Ba₃Fe₂O₅ in Immm by r2SCAN+U => maximum on-site magnetic moment 3.38 μ_B, μ0M 0.00 T, energy by which FM order is favored over the best competing order -90 meV per magnetic atom
GaSiO₃ in P-31m by r2SCAN => calculated smallest direct band-gap energy Eg,dir 4.39 eV
Hf₃CSb in Cmcm by r2SCAN => volume per atom 18.0 Å^3/atom
Co₂Al₉ in P2₁/c by r2SCAN => calculated band gap 0.00 eV
KCdZn2(BO3)2F in P-31c by HSE06 => calculated band gap 4.69 eV
ordered InSb₀.₂₅As₀.₇₅ in P-43m, temperature: 300 by HSE06 => phonon thermal conductivity in the direction of highest conductivity at 300 K from HSE06 Boltzmann transport calculations 17.09 W/(m·K), directionally averaged lattice thermal conductivity κL of the isotopically pure crystal at 300 K from the HSE06 phonon BTE 17.13 W/(m·K), four-phonon scattering fraction for heat-carrying phonons at 300 K (BTE, HSE06) 16.4 %, κ-weighted median phonon MFP (HSE06, BTE, 300 K) 317.8 nm, lattice contribution to the a-axis thermal conductivity at 300 K (HSE06 + BTE) 17.09 W/(m·K), bb component of the lattice thermal conductivity tensor at 300 K (BTE with HSE06 force constants) 17.09 W/(m·K)
YAgTe2 in P-421m by AMSET without the carriers' screening of phonons (r2SCAN's bands fitted to HSE06's, with spin-orbit coupling) => Fröhlich scattering fraction for electrons in the impurity-free crystal at 900 K 98 %, AMSET n-type PF_best/PF_worst at 900 K and the optimal doping for the best axis 2.3, maximum n-type power factor along the best axis at 900 K (AMSET) 35.6 μW/(cm K²), electrical conductivity at an electron concentration of 10¹⁹ cm⁻³ and 900 K (AMSET) 16 S/cm, electron drift mobility μ computed using AMSET at a carrier density of 10¹⁹ cm⁻³ and 900 K 10 cm² V⁻¹ s⁻¹
Y4BiS2 in Cmcm, (001) surface by r2SCAN => specific surface energy 1.00 J m-2